Within hybrid DFT (HSE06), FrRbKNaOBr2 (Imm2) is found to have a calculated energy gap of 2.49 eV.